DFT results

| formula | system | theory | remark | longest Cl-Si bond length within the adsorbate [Å] |
|---|---|---|---|---|
| SiCl4 adsorbed on (112)-oriented, Si-terminated tetragonal WSi2 after prior adsorption of 7.2 N atoms/nm² | in-plane cell area 1.24 nm² | rev-vdW-DF2 | the surface itself rearranges | 2.05 |